First-principles data

Compound; Symmetry; Functional; Result
Li4Pd3Si; R32; DFT-r2SCAN; "plasma frequency 3.27 eV; √⟨v_F²⟩ 4.33 ×10⁵ m/s; bulk resistivity × electron mean free path 21.9 ×10⁻¹⁶ Ω m²; smallest principal plasma frequency 3.05 eV; maximum plasma frequency 3.38 eV; ρλ product along the best axis 21.6 ×10⁻¹⁶ Ω m²"
Y11Ni4Al9; Cmmm, orthorhombic; DFT-r2SCAN; "plasma frequency 2.48 eV; √⟨v_F²⟩ 3.31 ×10⁵ m/s; bulk resistivity × electron mean free path 28.9 ×10⁻¹⁶ Ω m²; smallest principal plasma frequency 1.43 eV; maximum plasma frequency 3.63 eV; ρλ product along the best axis 14.3 ×10⁻¹⁶ Ω m²"
Nb2RhGa; Pmmm, orthorhombic; DFT-r2SCAN; "plasma frequency 5.72 eV; √⟨v_F²⟩ 5.98 ×10⁵ m/s; bulk resistivity × electron mean free path 9.89 ×10⁻¹⁶ Ω m²; smallest principal plasma frequency 5.25 eV; maximum plasma frequency 6.27 eV; ρλ product along the best axis 8.83 ×10⁻¹⁶ Ω m²"
Ca3Ni6Sb5; Pmmn, orthorhombic; DFT-r2SCAN; "plasma frequency 3.02 eV; √⟨v_F²⟩ 3.43 ×10⁵ m/s; bulk resistivity × electron mean free path 19.8 ×10⁻¹⁶ Ω m²; smallest principal plasma frequency 1.93 eV; maximum plasma frequency 4.15 eV; ρλ product along the best axis 11.3 ×10⁻¹⁶ Ω m²"
LaMgMnGe2; I-4m2, tetragonal; DFT-r2SCAN; "plasma frequency 3.20 eV; √⟨v_F²⟩ 5.41 ×10⁵ m/s; bulk resistivity × electron mean free path 27.5 ×10⁻¹⁶ Ω m²; smallest principal plasma frequency 2.81 eV; maximum plasma frequency 3.85 eV; ρλ product along the best axis 18.8 ×10⁻¹⁶ Ω m²"
BaIr2Al3; Cmcm, orthorhombic; DFT-r2SCAN; "plasma frequency 3.21 eV; √⟨v_F²⟩ 4.08 ×10⁵ m/s; bulk resistivity × electron mean free path 21.2 ×10⁻¹⁶ Ω m²; smallest principal plasma frequency 2.78 eV; maximum plasma frequency 3.56 eV; ρλ product along the best axis 17.8 ×10⁻¹⁶ Ω m²"
Pd2IrSe6; C2/m, monoclinic; r²SCAN+rVV10; "plasma frequency 3.51 eV; √⟨v_F²⟩ 6.27 ×10⁵ m/s; bulk resistivity × electron mean free path 26.5 ×10⁻¹⁶ Ω m²; smallest principal plasma frequency 2.77 eV; maximum plasma frequency 3.88 eV; ρλ product along the best axis 21.5 ×10⁻¹⁶ Ω m²"
RbFeVSe3; P21/m, monoclinic; DFT-r2SCAN; "plasma frequency 1.06 eV; √⟨v_F²⟩ 2.06 ×10⁵ m/s; bulk resistivity × electron mean free path 103 ×10⁻¹⁶ Ω m²; smallest principal plasma frequency 0.15 eV; maximum plasma frequency 1.77 eV; ρλ product along the best axis 37.8 ×10⁻¹⁶ Ω m²"
La4PdSn; P21/m, monoclinic; DFT-r2SCAN; "plasma frequency 1.90 eV; √⟨v_F²⟩ 2.06 ×10⁵ m/s; bulk resistivity × electron mean free path 30.0 ×10⁻¹⁶ Ω m²; smallest principal plasma frequency 1.79 eV; maximum plasma frequency 2.11 eV; ρλ product along the best axis 25.3 ×10⁻¹⁶ Ω m²"
MgHfIr2; P4/mmm, tetragonal; DFT-r2SCAN; "plasma frequency 2.88 eV; √⟨v_F²⟩ 7.02 ×10⁵ m/s; bulk resistivity × electron mean free path 44.6 ×10⁻¹⁶ Ω m²; smallest principal plasma frequency 2.37 eV; maximum plasma frequency 3.68 eV; ρλ product along the best axis 27.5 ×10⁻¹⁶ Ω m²"
Ba7Ru4O15Cl2; R-3m, rhombohedral; DFT-r2SCAN; "plasma frequency 1.19 eV; √⟨v_F²⟩ 3.55 ×10⁵ m/s; bulk resistivity × electron mean free path 124 ×10⁻¹⁶ Ω m²; smallest principal plasma frequency 0.00 eV; maximum plasma frequency 1.46 eV; ρλ product along the best axis 82.4 ×10⁻¹⁶ Ω m²"
Sc8Se3S4; C2/m, monoclinic; DFT-r2SCAN; "plasma frequency 2.62 eV; √⟨v_F²⟩ 3.38 ×10⁵ m/s; bulk resistivity × electron mean free path 26.7 ×10⁻¹⁶ Ω m²; smallest principal plasma frequency 2.41 eV; maximum plasma frequency 2.98 eV; ρλ product along the best axis 20.8 ×10⁻¹⁶ Ω m²"
Cr4RhPd; F-43m, cubic; DFT-r2SCAN; "plasma frequency 2.30 eV; √⟨v_F²⟩ 1.87 ×10⁵ m/s; bulk resistivity × electron mean free path 19.0 ×10⁻¹⁶ Ω m²"
Mg3NiIn; C2/m; DFT-r2SCAN; "plasma frequency 4.84 eV; √⟨v_F²⟩ 7.58 ×10⁵ m/s; bulk resistivity × electron mean free path 16.7 ×10⁻¹⁶ Ω m²; smallest principal plasma frequency 4.32 eV; maximum plasma frequency 5.40 eV; ρλ product along the best axis 13.9 ×10⁻¹⁶ Ω m²"
Mg2Pd3Sb2; R3m, rhombohedral; DFT-r2SCAN; "plasma frequency 5.23 eV; √⟨v_F²⟩ 7.12 ×10⁵ m/s; bulk resistivity × electron mean free path 13.1 ×10⁻¹⁶ Ω m²; smallest principal plasma frequency 5.15 eV; maximum plasma frequency 5.27 eV; ρλ product along the best axis 12.8 ×10⁻¹⁶ Ω m²"
Ca2CuP; Amm2, orthorhombic; DFT-r2SCAN; "plasma frequency 1.46 eV; √⟨v_F²⟩ 2.26 ×10⁵ m/s; bulk resistivity × electron mean free path 55.6 ×10⁻¹⁶ Ω m²; smallest principal plasma frequency 1.05 eV; maximum plasma frequency 1.69 eV; ρλ product along the best axis 43.6 ×10⁻¹⁶ Ω m²"
HoNi2P2; I4/mmm, tetragonal; DFT-r2SCAN; "plasma frequency 4.23 eV; √⟨v_F²⟩ 5.55 ×10⁵ m/s; bulk resistivity × electron mean free path 15.8 ×10⁻¹⁶ Ω m²; smallest principal plasma frequency 4.04 eV; maximum plasma frequency 4.59 eV; ρλ product along the best axis 13.2 ×10⁻¹⁶ Ω m²"
PtAuZn; P2/m; DFT-r2SCAN; "plasma frequency 6.55 eV; √⟨v_F²⟩ 10.6 ×10⁵ m/s; bulk resistivity × electron mean free path 12.6 ×10⁻¹⁶ Ω m²; smallest principal plasma frequency 5.60 eV; maximum plasma frequency 7.42 eV; ρλ product along the best axis 10.3 ×10⁻¹⁶ Ω m²"
Sc4MgAg5; P4/mmm, tetragonal; DFT-r2SCAN; "plasma frequency 4.68 eV; √⟨v_F²⟩ 5.04 ×10⁵ m/s; bulk resistivity × electron mean free path 12.2 ×10⁻¹⁶ Ω m²; smallest principal plasma frequency 4.45 eV; maximum plasma frequency 4.78 eV; ρλ product along the best axis 11.6 ×10⁻¹⁶ Ω m²"
Pr3Tl5; Cmcm, orthorhombic; DFT-r2SCAN; "plasma frequency 2.62 eV; √⟨v_F²⟩ 3.74 ×10⁵ m/s; bulk resistivity × electron mean free path 29.0 ×10⁻¹⁶ Ω m²; smallest principal plasma frequency 2.34 eV; maximum plasma frequency 2.79 eV; ρλ product along the best axis 26.6 ×10⁻¹⁶ Ω m²"
HfIrZn; Cmcm; DFT-r2SCAN; "plasma frequency 5.14 eV; √⟨v_F²⟩ 7.21 ×10⁵ m/s; bulk resistivity × electron mean free path 14.2 ×10⁻¹⁶ Ω m²; smallest principal plasma frequency 3.59 eV; maximum plasma frequency 6.47 eV; ρλ product along the best axis 10.1 ×10⁻¹⁶ Ω m²"
Sc2Ni3Zn; P63/mmc, hexagonal; DFT-r2SCAN; "plasma frequency 3.86 eV; √⟨v_F²⟩ 3.70 ×10⁵ m/s; bulk resistivity × electron mean free path 13.3 ×10⁻¹⁶ Ω m²; smallest principal plasma frequency 3.12 eV; maximum plasma frequency 5.01 eV; ρλ product along the best axis 9.31 ×10⁻¹⁶ Ω m²"
MnRu2Ir5; I4/mmm, tetragonal; DFT-r2SCAN; "plasma frequency 5.66 eV; √⟨v_F²⟩ 4.72 ×10⁵ m/s; bulk resistivity × electron mean free path 7.80 ×10⁻¹⁶ Ω m²; smallest principal plasma frequency 4.18 eV; maximum plasma frequency 6.27 eV; ρλ product along the best axis 6.42 ×10⁻¹⁶ Ω m²"
YSc3Al8; P3m1, trigonal; DFT-r2SCAN; "plasma frequency 3.90 eV; √⟨v_F²⟩ 4.47 ×10⁵ m/s; bulk resistivity × electron mean free path 15.6 ×10⁻¹⁶ Ω m²; smallest principal plasma frequency 3.82 eV; maximum plasma frequency 4.06 eV; ρλ product along the best axis 15.5 ×10⁻¹⁶ Ω m²"